With GGA-PBEsol, we obtain for a 2D sheet of VReS4 (-1% biaxial strain in its plane) an electron effective mass of 0.63 electron masses.
With GGA-PBE, we obtain for PdNiGe<sub>2</sub> (space group No. 31) (-1.2% [010] uniaxial strain) a density of states within about 0.2 eV of the Fermi level of 0.308 states/eV per atom.